Task: estimate the a collision-limit estimate on ωB97M-V//PBE0-D3(BJ) result for the gas-phase reaction RuCpCl(CO)2 → RuCl(CO)2 + Cp (remark: not checked against measurements).
Answer: log₁₀ of the upper-bound high-pressure-limit rate coefficient in s⁻¹ at 200 °C -16.9, log₁₀ of the upper-bound high-pressure-limit rate coefficient in s⁻¹ at 300 °C -10.3 and log₁₀ of the upper-bound high-pressure-limit rate coefficient in s⁻¹ at 400 °C -5.7

Task: estimate the a collision-limit estimate on PBE0-D3(BJ) result for the gas-phase reaction TaCl4(NEtMe) → TaCl3(NEtMe) + Cl (remark: not checked against measurements).
Answer: log₁₀ of the upper-bound high-pressure-limit rate coefficient in s⁻¹ at 200 °C -23.4, log₁₀ of the upper-bound high-pressure-limit rate coefficient in s⁻¹ at 300 °C -16.4 and log₁₀ of the upper-bound high-pressure-limit rate coefficient in s⁻¹ at 400 °C -11.5

Q: What does a collision-limit estimate on PBE0-D3(BJ) give for the gas-phase reaction Ta(NEt)(NEtMe)3 → Ta(NEt)(NEtMe)2 + NEtMe (remark: not checked against measurements)?
A: The log₁₀ of the upper-bound high-pressure-limit rate coefficient in s⁻¹ at 200 °C is -19.5, the log₁₀ of the upper-bound high-pressure-limit rate coefficient in s⁻¹ at 300 °C is -12.4 and the log₁₀ of the upper-bound high-pressure-limit rate coefficient in s⁻¹ at 400 °C is -7.5.

Task: estimate the a collision-limit estimate on r²SCAN-D4//PBE0-D3(BJ) result for the gas-phase reaction Mo(thd)3 → Mo(thd)2 + thd (thd: 2,2,6,6-tetramethyl-3,5-heptanedionato) (remark: not checked against measurements).
Answer: log₁₀ of the upper-bound high-pressure-limit rate coefficient in s⁻¹ at 200 °C -25.3, log₁₀ of the upper-bound high-pressure-limit rate coefficient in s⁻¹ at 300 °C -17.1 and log₁₀ of the upper-bound high-pressure-limit rate coefficient in s⁻¹ at 400 °C -11.3

Q: What does a collision-limit estimate on CCSD(T)//PBE0-D3(BJ) give for the gas-phase reaction Si(CH2SiMe3)(NMe2)3 → Si(NMe2)3 + CH2SiMe3 (remark: not checked against measurements)?
A: The log₁₀ of the upper-bound high-pressure-limit rate coefficient in s⁻¹ at 200 °C is -20.7, the log₁₀ of the upper-bound high-pressure-limit rate coefficient in s⁻¹ at 300 °C is -13.2 and the log₁₀ of the upper-bound high-pressure-limit rate coefficient in s⁻¹ at 400 °C is -8.0.

Task: estimate the a collision-limit estimate on CCSD(T)//PBE0-D3(BJ) result for the gas-phase reaction Rh(hfac)(chd) → Rh(chd) + hfac (chd: 1,3-cyclohexadiene, hfac: hexafluoroacetylacetonato) (remark: not checked against measurements; a structure keeps a stray imaginary mode).
Answer: log₁₀ of the upper-bound high-pressure-limit rate coefficient in s⁻¹ at 200 °C -33.3, log₁₀ of the upper-bound high-pressure-limit rate coefficient in s⁻¹ at 300 °C -23.6 and log₁₀ of the upper-bound high-pressure-limit rate coefficient in s⁻¹ at 400 °C -16.8

Task: estimate the a collision-limit estimate on ωB97M-V//PBE0-D3(BJ) result for the gas-phase reaction V(tBu)4 → V(tBu)3 + tBu (remark: not checked against measurements).
Answer: log₁₀ of the upper-bound high-pressure-limit rate coefficient in s⁻¹ at 200 °C 6.4, log₁₀ of the upper-bound high-pressure-limit rate coefficient in s⁻¹ at 300 °C 9.0 and log₁₀ of the upper-bound high-pressure-limit rate coefficient in s⁻¹ at 400 °C 10.7

Task: estimate the a collision-limit estimate on r²SCAN-D4//PBE0-D3(BJ) result for the gas-phase reaction Ta(SiMe3)F4 → TaF4 + SiMe3 (remark: not checked against measurements).
Answer: log₁₀ of the upper-bound high-pressure-limit rate coefficient in s⁻¹ at 200 °C -6.6, log₁₀ of the upper-bound high-pressure-limit rate coefficient in s⁻¹ at 300 °C -2.1 and log₁₀ of the upper-bound high-pressure-limit rate coefficient in s⁻¹ at 400 °C 1.0

Task: estimate the a collision-limit estimate on ωB97M-V//PBE0-D3(BJ) result for the gas-phase reaction GaF3(py) → GaF3 + pyridine (py: pyridine) (remark: not checked against measurements).
Answer: log₁₀ of the upper-bound high-pressure-limit rate coefficient in s⁻¹ at 200 °C -0.6, log₁₀ of the upper-bound high-pressure-limit rate coefficient in s⁻¹ at 300 °C 2.6 and log₁₀ of the upper-bound high-pressure-limit rate coefficient in s⁻¹ at 400 °C 4.9

Q: What does a collision-limit estimate on CCSD(T)//PBE0-D3(BJ) give for the gas-phase reaction [MgBr2]2 → 2 MgBr2 (remark: not checked against measurements)?
A: The log₁₀ of the upper-bound high-pressure-limit rate coefficient in s⁻¹ at 200 °C is -0.8, the log₁₀ of the upper-bound high-pressure-limit rate coefficient in s⁻¹ at 300 °C is 2.3 and the log₁₀ of the upper-bound high-pressure-limit rate coefficient in s⁻¹ at 400 °C is 4.5.

Task: estimate the a collision-limit estimate on r²SCAN-D4//PBE0-D3(BJ) result for the gas-phase reaction Y(iPr-amd)3 → Y(iPr-amd)2 + iPr-amd (iPr-amd: N,N'-diisopropylacetamidinato) (remark: not checked against measurements; the functionals disagree widely).
Answer: log₁₀ of the upper-bound high-pressure-limit rate coefficient in s⁻¹ at 200 °C -29.8, log₁₀ of the upper-bound high-pressure-limit rate coefficient in s⁻¹ at 300 °C -20.7 and log₁₀ of the upper-bound high-pressure-limit rate coefficient in s⁻¹ at 400 °C -14.4

Q: What does a collision-limit estimate on PBE0-D3(BJ) give for the gas-phase reaction ReCl → Re + Cl (remark: not checked against measurements; a ground state's spin is unsure)?
A: The log₁₀ of the upper-bound high-pressure-limit rate coefficient in s⁻¹ at 200 °C is -20.2, the log₁₀ of the upper-bound high-pressure-limit rate coefficient in s⁻¹ at 300 °C is -14.2 and the log₁₀ of the upper-bound high-pressure-limit rate coefficient in s⁻¹ at 400 °C is -9.9.

Q: What does a collision-limit estimate on ωB97M(2)//PBE0-D3(BJ) give for the gas-phase reaction [AgH]2 → 2 AgH (remark: not checked against measurements)?
A: The log₁₀ of the upper-bound high-pressure-limit rate coefficient in s⁻¹ at 200 °C is 2.5, the log₁₀ of the upper-bound high-pressure-limit rate coefficient in s⁻¹ at 300 °C is 4.7 and the log₁₀ of the upper-bound high-pressure-limit rate coefficient in s⁻¹ at 400 °C is 6.2.

Task: estimate the a collision-limit estimate on CCSD(T)//PBE0-D3(BJ) result for the gas-phase reaction SnCl3(NHEt) → SnCl3 + NHEt (remark: not checked against measurements).
Answer: log₁₀ of the upper-bound high-pressure-limit rate coefficient in s⁻¹ at 200 °C -11.7, log₁₀ of the upper-bound high-pressure-limit rate coefficient in s⁻¹ at 300 °C -6.2 and log₁₀ of the upper-bound high-pressure-limit rate coefficient in s⁻¹ at 400 °C -2.4

Task: estimate the a collision-limit estimate on r²SCAN-D4//PBE0-D3(BJ) result for the gas-phase reaction [AlCl2(OtBu)]2 → 2 AlCl2(OtBu) (remark: not checked against measurements).
Answer: log₁₀ of the upper-bound high-pressure-limit rate coefficient in s⁻¹ at 200 °C -12.9, log₁₀ of the upper-bound high-pressure-limit rate coefficient in s⁻¹ at 300 °C -6.9 and log₁₀ of the upper-bound high-pressure-limit rate coefficient in s⁻¹ at 400 °C -2.8

Task: estimate the a collision-limit estimate on ωB97M-V//PBE0-D3(BJ) result for the gas-phase reaction Cu(nacnac)(vtms) → Cu(nacnac) + SiMe3(vinyl) (nacnac: N,N'-dimethyl-2,4-pentanediiminato, vtms: vinyltrimethylsilane) (remark: not checked against measurements).
Answer: log₁₀ of the upper-bound high-pressure-limit rate coefficient in s⁻¹ at 200 °C 5.1, log₁₀ of the upper-bound high-pressure-limit rate coefficient in s⁻¹ at 300 °C 7.7 and log₁₀ of the upper-bound high-pressure-limit rate coefficient in s⁻¹ at 400 °C 9.5